MoSSe (No. 186) by GFN1-xTB (tight binding) (remark: doubtful: it relaxed to a cell whose proportions differ from the given one's by over 8%) → lowest ω_opt(Γ) (< 0 if imaginary) 17.70 cm⁻¹
Al3PAsSb (P3m1) by MACE-MPA-0 (machine-learned potential) → lowest ω_opt(Γ) (< 0 if imaginary) 57.77 cm⁻¹
LaCu2 (P6/mmm) by PBEsol → lowest ω_opt(Γ) (< 0 if imaginary) 120.2 cm⁻¹
LaLuO2S (P3m1), -0.75% biaxial strain in the (0001) plane by PBE → lowest ω_opt(Γ) (< 0 if imaginary) 42.83 cm⁻¹
BaCa2Sn3O9 (No. 123) by rigid-ion Morse (force field) → lowest ω_opt(Γ) (< 0 if imaginary) -45.15 cm⁻¹
ordered In0.5Ga0.5Sb (No. 166) by PET-OMAD-S (machine-learned potential) → lowest ω_opt(Γ) (< 0 if imaginary) 62.40 cm⁻¹
SnO2 (stannic oxide) (No. 154) by PBEsol → lowest ω_opt(Γ) (< 0 if imaginary) 96.23 cm⁻¹, mean high-frequency relative permittivity 3.971; vs observed: SnO2 (rutile, P42/mnm): electronic permittivity = 4
beta-lithium aluminide (No. 227), +2% uniaxial deformation along [001] by PBE → lowest ω_opt(Γ) (< 0 if imaginary) 256.3 cm⁻¹
ordered InP0.5As0.5 (No. 115), shear strain of +1.2% between the [110] and [001] directions by GFN1-xTB (tight binding) → lowest ω_opt(Γ) (< 0 if imaginary) 33.27 cm⁻¹
SnSi3Ge4 (Pmm2), +2% biaxial strain in the (001) plane, other dimensions held by PET-OMat-S (machine-learned potential) → lowest ω_opt(Γ) (< 0 if imaginary) 62.11 cm⁻¹
AgNO3 (silver(I) nitrate) (No. 167), using the NaNO3 cell parameters by MACE-MPA-0 (machine-learned potential) → lowest ω_opt(Γ) (< 0 if imaginary) -30.09 cm⁻¹
SnHgSeTe (No. 160) by LDA → lowest ω_opt(Γ) (< 0 if imaginary) 79.58 cm⁻¹
ordered Ga0.5Al0.5Sb (No. 115) by PET-MAD-S 1.6 (machine-learned potential) → lowest ω_opt(Γ) (< 0 if imaginary) 57.81 cm⁻¹
β-molybdenum disilicide (No. 180), +0.8% uniaxial deformation along [1-100] by PBEsol → lowest ω_opt(Γ) (< 0 if imaginary) 192.8 cm⁻¹
Tl2Cu2Cl3Br3 (No. 8) by LDA → lowest ω_opt(Γ) (< 0 if imaginary) 28.86 cm⁻¹
zinc-blende gallium(III) phosphide (No. 216), (110) plane strained biaxially by -1% by PBEsol → lowest ω_opt(Γ) (< 0 if imaginary) 360.6 cm⁻¹